Computed values

| formula | system | theory | remark | reaction energy ΔEr with non-interacting reactants and non-interacting products [eV] |
|---|---|---|---|---|
| near-interface Si dangling bond backed by three Si, HfSiO4 on Si(001) | 0.6 Å into the Si from interface 1, the upper (001) face of Si against HfSiO4, total charge 0, reaction: Si• + HCl → Si-Cl + H | RPBE | one path at one site in one model; not checked against measurements | 1.69 |
| silicon dangling bond back-bonded to one silicon and two germanium atoms near the interface of HfO2/SiO2 on Si0.75Ge0.25(001) biaxially strained to match silicon | 0.6 Å into the Si0.75Ge0.25 from interface 4, the lower (001) face of Si0.75Ge0.25 against SiO2, total charge 0, reaction: Si• + H2 → Si-H + H | RPBE | one path at one site in one model; an end point may not be fully relaxed; the same calculation in HSE06 missed its lab check | 1.49 |
| SiO2 on pseudomorphic Si0.75Ge0.25(110) with the in-plane lattice constant of Si | Si dangling bond (backed by three Si, a centre of the Pb family) near the interface, 0.9 Å into the Si0.75Ge0.25 from interface 1, total charge 0, reaction: Si• + H2 → Si-H + H | RPBE | one path at one site in one model; the same calculation in HSE06 missed its lab check | 1.31 |
| Si DB with three O nearest neighbours near the interface of SiO2/4H-SiC, polar faces | 4.6 Å into the amorphous SiO2 from interface 1, the Si face, (0001), of 4H-SiC against SiO2, total charge 0, reaction: Si• + HF → Si-F + H | RPBE | one path at one site in one model; an end point may not be fully relaxed; not checked against measurements | -0.58 |
| Ge dangling bond with mixed back-bonding (two Si, one Ge) near SiO2-covered relaxed Si0.5Ge0.5(001) | 0.5 Å into the Si0.5Ge0.5 from interface 2, total charge 0, reaction: Ge• + HF → Ge-F + H | RPBE | one path at one site in one model; not checked against measurements | 1.35 |
| Si dangling bond backed by two Si and one Ge near the interface of the HfO2/SiO2 stack on Si0.5Ge0.5(001) strained to Si | 0.5 Å into the Si0.5Ge0.5 from interface 1, the upper (001) face of Si0.5Ge0.5 against SiO2, total charge 0, reaction: Si• + H2 → Si-H + H | LC-ωPBE | one path at one site in one model; the bonds that change differ from those named; the same calculation in HSE06 missed its lab check | 0.93 |
| Ge DB (Ge_2Si back-bonded) near SiO2/relaxed Si0.25Ge0.75(001) | 0.5 Å into the Si0.25Ge0.75 from interface 2, total charge 0, reaction: Ge• + H2 → Ge-H + H | LC-ωPBE | one path at one site in one model; the same calculation in HSE06 missed its lab check | 1.10 |
| an N dangling bond (backed by three Ga) near the interface of Si3N4 on the polar faces of GaN | 1.0 Å into the GaN from interface 2, the N face, (000-1), of GaN against Si3N4, total charge 0, reaction: N• + H2 → N-H + H | HSE06 | one path at one site in one model; the dangling bond's spin starts on another atom; not checked against measurements | 0.25 |
| Ga DB backed by three N atoms near the interface of SiO2 with the polar faces of GaN | 0.7 Å into the GaN from interface 1, the Ga face, (0001), of GaN against SiO2, total charge 0, reaction: Ga• + HCl → Ga-Cl + H | r2SCAN+rVV10 | one path at one site in one model; an end point may not be fully relaxed; not checked against measurements | 0.54 |
| dangling bond on an N atom bonded to three Ga, near the HfO2–GaN(0001) interface | 1.1 Å into the GaN from interface 2, the N face, (000-1), of GaN against HfO2, total charge 0, reaction: N• + H2 → N-H + H | r2SCAN+rVV10 | one path at one site in one model; not checked against measurements | 0.08 |